DFT results

Task: estimate the r²SCAN result for FePt2 [I4/mmm].
Answer: bulk modulus 234 GPa

Q: What does r²SCAN give for a (010)-oriented V₃CAs surface [#63]?
A: The surface energy is 1.67 J/m2.

Task: estimate the TASK result for ordered Mg₀.₅Cd₀.₅GeP₂ [#82].
Answer: computed excess of the least direct gap over the band gap in TASK 0.21 eV

Task: estimate the r²SCANh result for palmierite-type Ba₃Nb₂O₈.
Answer: electronic permittivity 3.45, lowest optical vibration at Γ -46 cm⁻¹ and highest vibration at Γ, with the longitudinal shift 888 cm⁻¹

Task: estimate the DD-RSH-CAM with spin-orbit coupling result for Tl₂WO₄ [#164].
Answer: computed excess of the least direct gap over the band gap by DD-RSH-CAM 0.23 eV

Task: estimate the r²SCAN result for Nb₂VC₃ [#12].
Answer: volume 10.6 Å³/atom

Task: estimate the r²SCAN+rVV10 result for Ba3Al3P5 [R-3c].
Answer: net moment 0.00 μB/atom

Task: estimate the r²SCAN result for Sc₃Se [#62].
Answer: volume 21.9 Å³/atom

Q: What does r²SCAN give for a (001)-oriented CaHfIr surface [#129]?
A: The work function is 2.63 eV.

Q: What does r²SCAN give for monoclinic Eu₂SiO₄?
A: The energy of formation is -3.23 eV/atom.

Q: What does r²SCAN give for a (1-10)-oriented Ni₇PdSn₈ surface [#2] (no spin)?
A: The surface energy is 1.20 J/m2.

Q: What does r²SCAN+rVV10 give for RbRhBi3 [P21/m]?
A: The net moment is 0.00 μB/atom.

Task: estimate the AMSET without the carriers' screening of phonons (r²SCAN's bands fitted to HSE06's, with spin-orbit coupling) result for MgHg2Se2S [Cmc21].
Answer: mobility of holes at 900 K by AMSET 3 cm²/(V s), peak power factor with holes at 900 K by AMSET 6.6 μW/(cm K²), Seebeck coefficient with 10¹⁹ holes per cm³ at 900 K by AMSET 500 μV/K, peak figure of merit with holes at 900 K for an assumed lattice 0.43, mobility of holes at 900 K by AMSET along the second-best axis 3 cm²/(V s) and rate at which polar phonons scatter holes in the pure crystal at 900 K 475.9 per ps

Task: estimate the r²SCAN result for YMnSi [Pnma].
Answer: volume 19.2 Å³/atom

Q: What does r²SCAN give for Nd₂O₂Se [#164]?
A: The energy of formation is -3.32 eV/atom.

Task: estimate the r²SCAN result for Y₂InN [#194].
Answer: net moment 0.00 μB/atom